Computed values

Within VASP (r²SCAN), InP subjected to +0.45% strain with Ge impurities at a density of 1×10¹³ cm⁻³ is found to have a BE of 97.9 meV, a root-mean-square radius √⟨r²⟩ of 1.35 nm and a temperature of free-carrier freeze-out of 99.3 K.